According to r²SCAN+rVV10 with HSE06 band edges, the rutile-type tin dioxide (100)/vanadium(110) interface (remark: the interface didn't stay intact) has an E_c − E_F at the interface of -0.84 eV.

According to r²SCAN with HSE06 band edges, the interface between Y5Si3 and AlGaN2(000-1) (remark: this method failed its lab check) has an E_c − E_F at the interface of 2.11 eV and an E_F − E_v at the interface of 2.08 eV.

According to r²SCAN with hybrid band edges, Al2Zr2O7 on top of 3C-SiC (remark: a learned potential made the glass; this method failed its lab check) has a CBO (Al2Zr2O7 minus 3C-SiC) of 2.325 eV and a VBO (barrier for holes from 3C-SiC into Al2Zr2O7) of 1.788 eV.

According to r²SCAN with hybrid band edges, amorphous Ti0.9Hf0.1O2 on monolayer MoS2 (remark: a learned potential made the glass; this method failed its lab check) has a CBO (Ti0.9Hf0.1O2 minus MoS2) of 0.544 eV and a VBO (barrier for holes from MoS2 into Ti0.9Hf0.1O2) of 2.038 eV.